Simulation summary

With HSE06, we obtain for copper tantalum sulfide (CuTa4S8) (P-1) a calculated SOC-corrected band gap of 0.00 eV. Calculations on PtCu14Au (Amm2) with r2SCAN yield a calculated SOC-corrected band gap of 0.00 eV. Calculations on intermetallic W2CoPt (I4/mmm) with r2SCAN yield a calculated SOC-corrected band gap of 0.00 eV. Calculations on intermetallic NbPt6Al (P4/mmm) with r2SCAN yield a calculated SOC-corrected band gap of 0.00 eV. With r²SCAN+U, we obtain for PaNi2TeO8 (Cmmm) a calculated SOC-corrected band gap of 0.00 eV. Calculations on calcium iridium boride (CaIr4B4) (P42/n) with r2SCAN yield a calculated SOC-corrected band gap of 0.00 eV. With r2SCAN, we obtain for intermetallic Y2IrPt3Ga4 (P-4m2) a calculated SOC-corrected band gap of 0.00 eV. Calculations on calcium palladium platinum silicide (Ca2PdPt3Si4) (P-4m2) with r2SCAN yield a calculated SOC-corrected band gap of 0.00 eV. With r2SCAN, we obtain for HfNb11 (Cmmm) a calculated SOC-corrected band gap of 0.00 eV. With r2SCAN, we obtain for intermetallic PdAu6Zn2 (C2/m) a calculated SOC-corrected band gap of 0.00 eV. Calculations on iron indium antimonide (Fe4InSb12) (Im-3) with r2SCAN yield a calculated SOC-corrected band gap of 0.00 eV. With r2SCAN, we obtain for intermetallic Ca5Pt (C2/m) a calculated SOC-corrected band gap of 0.00 eV. With HSE06, we obtain for double perovskite AgTlCs2Br6 a calculated SOC-corrected band gap of 0.00 eV. As measured, it has a band gap of 0.95 eV (double perovskite, direct, parity-forbidden transition). Calculations on gold neptunium iodide (AuNp2I8) (P-1) with r²SCAN+rVV10 yield a calculated SOC-corrected band gap of 0.00 eV. Calculations on intermetallic Au2Zn8Sn (C2/m) with r2SCAN yield a calculated SOC-corrected band gap of 0.00 eV. Calculations on FrCm2F8 (C2/m) with r2SCAN yield a calculated SOC-corrected band gap of 0.00 eV. With r2SCAN, we obtain for intermetallic TiPtAu (P4/nmm) a calculated SOC-corrected band gap of 0.00 eV. With r2SCAN, we obtain for intermetallic LaPtGa2Al (Imm2) a calculated SOC-corrected band gap of 0.00 eV. Calculations on intermetallic CaRh2GaSn (P4/nmm) with r2SCAN yield a calculated SOC-corrected band gap of 0.00 eV. With r2SCAN, we obtain for Cu3Au13 (Amm2) a calculated SOC-corrected band gap of 0.00 eV. Calculations on HfTiMnFe (F-43m) with r2SCAN yield a calculated SOC-corrected band gap of 0.00 eV. With r2SCAN, we obtain for HfNiAl3 (Pnma) a calculated SOC-corrected band gap of 0.00 eV. With r2SCAN, we obtain for intermetallic CaAu2Al3 (C2/m) a calculated SOC-corrected band gap of 0.00 eV. With HSE06, we obtain for lanthanum platinum telluride (La6PtTe5) (C2/m) a calculated SOC-corrected band gap of 0.00 eV. Calculations on GeTaS2 (P63/mmc) with HSE06 yield a calculated SOC-corrected band gap of 0.00 eV. Calculations on gold bismuth arsenide (AuBiAs2) (C2/m) with HSE06 yield a calculated SOC-corrected band gap of 0.00 eV. With r2SCAN, we obtain for Sr3Pt2Au2Ge4 (Immm) a calculated SOC-corrected band gap of 0.00 eV. Calculations on B2 HgNd with r2SCAN (remark: 4f levels left out) yield a calculated SOC-corrected band gap of 0.00 eV. Calculations on Ta2Ga (I4/mcm) with r2SCAN yield a calculated SOC-corrected band gap of 0.00 eV. Calculations on Pb5Zr4TiO15 (PZT 80/20) (Cm) with HSE06 yield a calculated SOC-corrected band gap of 3.75 eV. Calculations on potassium gallium antimonide (KGaSb) (Pmmn) with r²SCAN+rVV10 yield a calculated SOC-corrected band gap of 0.00 eV. With r2SCAN, we obtain for intermetallic FeCo4Ir15 (P4/mmm) a calculated SOC-corrected band gap of 0.00 eV.